| crystal | space group | case | functional | remark | result |
|---|---|---|---|---|---|
| AgBiW2O8 | I-4, No. 82 | neutral H_i, 24-atom supercell | HSE06 hybrid DFT | - | computed largest spacing between adjacent energy levels near the Fermi level 2.219 eV; computed energy separation between the highest filled and lowest empty states 1.529 eV; total spin moment ms of the cell 1 μB |
| Co4Ni5 | I4/mmm, No. 139 | (100) facet, d_slab = 11.0 Å | HSE06 hybrid DFT | - | electronic density of states near the Fermi level (within about 0.2 eV) 0.222 states/eV per atom; spin polarization around the Fermi energy 0.46 %; maximum local spin moment 2.251 μB |
| Mn2GeI6 | - | neutral Mn-on-Ge antisite in a sheet, 36-atom cell | r2SCAN meta-GGA | not the ground state | CBM depth below vacuum 3.64 eV |
| CaRhBi2 | P4/nmm, No. 129 | Mg_Bi (8-fold site), 1/16 substitution | r2SCAN+SOC | - | electronic density of states near the Fermi level (within about 0.4 eV) 0.610 states/eV per atom |
| BiSb3Se4Te2 | Cm, No. 8 | ultrathin sheet, 3 layers thick | r2SCAN+rVV10 | doubtful | CBM depth below vacuum 4.76 eV |
| CrIr3 | Pm-3m, No. 221 | Nb_Cr, 1/8 substitution | GGA-PBEsol | doubtful | total spin moment ms of the cell 8.416 μB |
| LaScRhSi2 | I-4m2, No. 119 | (100) facet, d_slab = 8.3 Å | HISS | - | electron work function 3.36 eV |
| Sr2Au3Bi | Fmmm, No. 69 | neutral Au_i, 36-atom supercell | r2SCAN meta-GGA | - | largest displacement magnitude among host-lattice atoms 0.452 Å |
| Ca3UO6 | R-3, No. 148 | Cd_Ca, 1/12 substitution | HSE06 hybrid DFT | - | computed largest spacing between adjacent energy levels near the Fermi level 4.089 eV; computed energy separation between the highest filled and lowest empty states 4.089 eV |
| Ag8Zn2Ga | - | thin film exposing the (001) face, thickness ≈ 12 Å, indices referred to the ordered cell, Mg substituted for the outermost Ag | HSE06 hybrid DFT | - | computed bandgap 0.00 eV |
| Ti5Pt4NiGe5 | Cm, No. 8 | neutral V_Ge (site 2 of 5), 45-atom supercell | r2SCAN meta-GGA | - | average outward displacement of the defect's nearest neighbors -0.007 Å; largest displacement magnitude among host-lattice atoms 0.064 Å |
| CoFe | - | thin film exposing the (110) face, thickness t ≈ 8 Å | GGA-PBEsol | - | electronic density of states near the Fermi level (within about 0.2 eV) 0.700 states/eV per atom; spin polarization around the Fermi energy -56.50 %; maximum local spin moment 2.822 μB |
| HfCuZn | P-62m, No. 189 | (10-10) facet, d_slab = 11.7 Å | GGA-PBEsol | - | electronic density of states near the Fermi level (within about 0.2 eV) 0.834 states/eV per atom |
| Ta3TeI7 | P63mc, No. 186 | Se_I (site 2 of 3), 1/28 substitution | MS0 | - | computed energy separation between the highest filled and lowest empty states 0.198 eV |
| ZrTi4 | I4/m, No. 87 | - | PET-MAD-S 1.6 (machine-learned potential) | - | formation energy per atom 0.08 eV/atom |
| Sr2Bi2O5 | P21/c, No. 14 | neutral V_O (site 2 of 3), 36-atom supercell | HSE06 hybrid DFT | - | computed largest spacing between adjacent energy levels near the Fermi level 2.017 eV; computed energy separation between the highest filled and lowest empty states 2.017 eV |